Computed values

formula, symmetry, functional, reflectance (450 nm) [%], reflectance (550 nm) [%], reflectance (633 nm) [%], reflectance (650 nm) [%]
tetragonal La4YP5, "I4/m, #87", r2SCAN+rVV10, 32, 31, 34, 34